bare α-Al2O3 (0001) substrate, surface Al atom (bonded to 3 O, and to Cl of the adsorbate; 0.3 Å above the adsorbate-free surface's top heavy atom) beside intact adsorbed SiHCl3, coverage 0.73 × 10¹⁴ cm⁻²; r2SCAN ΔSCF on r2SCAN+rVV10 geometries (remark: its lab check passed, but had no case like this; its calibration, in a metal, may not carry over; at best metastable, as a reacted form is lower; a bond of the surface opens); aluminum 2p3/2 ionisation energy referred to the adsorbate-free surface's vacuum level after calibration against a single measured line 78.53 eV